monocation [CuF(H2O)5]⁺ in water solution, octahedrally coordinated, doublet spin state by ωB97M-V/SMD//B3LYP-D4 with no outer waters → intrinsic atomic orbital (IAO) charge of the Cu atom 1.48 e, IAO partial charge on coordinated F -0.82 e, IAO group charge averaged over the water ligands 0.07 e, maximum hydrogen IAO charge 0.440 e, integrated spin density on Cu 0.80
Zr(NMe2)4 adsorbed on amorphous HfO2 with 6.7 OH per nm², coverage 0.84 per nm², reacted: ZrC8H25N4 (with H from the surface, on Hf and O) by r2SCAN+rVV10 (remark: not checked against measurements; one small patch, and a learned potential made the glass; other products may be lower) → reactive chemisorption energy, gas-phase reference (negative = exothermic) -2.98 eV